Calculated properties

Task: estimate the PBE+U linear response, Monte Carlo result for Ruddlesden-Popper Sr2FeO4 (transition: Curie).
Answer: linear-response Curie temperature TC 284 K

Q: What does r2SCAN linear response, Monte Carlo give for Ni2ScRuO6 (R3) (transition: Curie)?
A: The linear-response Curie temperature TC is 467 K.

Q: What does PBE+U linear response, Monte Carlo give for Sr2FeTiO6 (P4/mmm, no. 123) (transition: Curie)?
A: The linear-response Curie temperature TC is 353 K.

Q: What does r2SCAN linear response, Monte Carlo give for NiOsO4 (P2/c) (transition: Curie)?
A: The linear-response Curie temperature TC is 541 K.

Task: estimate the PBE linear response, Monte Carlo result for ordered CoSe0.5S1.5 (P2_1, no. 4) (transition: Curie).
Answer: linear-response Curie temperature TC 359 K

Q: What does PBE+U linear response, Monte Carlo give for RbFePdF6 (F-43m) (transition: Curie)?
A: The linear-response Curie temperature TC is 505 K.

Q: What does r2SCAN linear response, Monte Carlo give for Ba2CrOsO6 (Fm-3m) (transition: Curie)?
A: The linear-response Curie temperature TC is 565 K.

Task: estimate the r2SCAN linear response, Monte Carlo result for YMn3CoB (P6/mmm) (transition: Curie).
Answer: linear-response Curie temperature TC 800 K

Task: estimate the r2SCAN linear response, Monte Carlo result for Sr2FeRhO6 (P4/mmm) (transition: Curie).
Answer: linear-response Curie temperature TC 637 K

Task: estimate the r2SCAN linear response, Monte Carlo result for CoNi5 (P-62m) (transition: Curie).
Answer: linear-response Curie temperature TC 1321 K

Q: What does PBE+U linear response, Monte Carlo give for KNiCrF6 (F-43m) (transition: Curie)?
A: The linear-response Curie temperature TC is 128 K.

Task: estimate the r2SCAN linear response, Monte Carlo result for Co2H (P-3m1, no. 164) (transition: Curie).
Answer: linear-response Curie temperature TC 1847 K